Calculations on V(Cu)⁰ in NiCuSn₂ (space group Pmma) (32-atom simulation cell, with respect to the elemental phases) with PBEsol yield a formation energy of 0.80 eV.